Task: estimate the PBEsol result for rhombohedral Al4GaZn3 (space group R-3m, rhombohedral) (remark: doubtful: the cell and its end members may not have kept one structure).
Answer: formation energy referenced to the R-3m phases of Zn3Ga5 and Zn3Al5 -3.611 meV per atom

Task: estimate the r2SCAN+D3(BJ)-ATM result for monoclinic CaMoO5Si (space group C2/c, monoclinic).
Answer: largest atomic spin magnetic moment 1.208 Bohr magnetons

Task: estimate the PBEsol result for Ag_Ti in Ruddlesden–Popper O7Sr3Ti2 (space group I4/mmm, tetragonal) (1 out of 8).
Answer: substitution energy 10.9 eV

Q: What does HISS give for Rb2VSe5 (space group C2) (remark: not the ground state)?
A: The largest atomic spin magnetic moment is 1.202 Bohr magnetons.

Task: estimate the HSE06 result for a neutral Ta vacancy in TaIr7 (space group Fm-3m) (32-atom cell).
Answer: N(E) within ~0.4 eV of EF 0.570 states/eV per atom

Task: estimate the GAM result for Te_As in tetragonal AgAs2In3Se2 (space group P-4m2, tetragonal) (1 out of 8).
Answer: calculated energy separation between the highest filled and lowest empty states 0.000 eV

Task: estimate the HSE06 result for AlInB8P6Sb4 (space group Pm) (remark: doubtful: it includes the strain energy of another functional's geometry).
Answer: formation enthalpy 0.1 eV/atom

Task: estimate the PBEsol result for the monoclinic Cu2HgIn2S5 (010) surface (space group Cm, monoclinic) (t_film = 3.9 Å).
Answer: calculated direct gap Eg,dir 0.827 eV